Within r²SCAN+rVV10, Ag2BeSnS4 (space group I-4) is found to have a bulk modulus of 69 GPa.
Within DFT-r2SCAN, Cr3SiB4 (space group Pmmm) is found to have a bulk modulus of 273 GPa.
Within isotropic Eliashberg theory in r²SCAN, Hf3GeN (space group Cmcm) is found to have a superconducting T_c within the isotropic approximation to Eliashberg theory of 0.4 K.
Bi4(P2Se6)3 (space group P21/c) was studied in r²SCAN+rVV10, where its net magnetization equals 0.00 μB/atom.